CaAg2Se2 (space group P-3m1); N12-SX; computed smallest direct gap: 1.476 eV
CdZn7Se2Te6 (space group Pmm2), (010) plane strained biaxially by -0.8%; DFT (LDA); computed smallest direct gap: 0.693 eV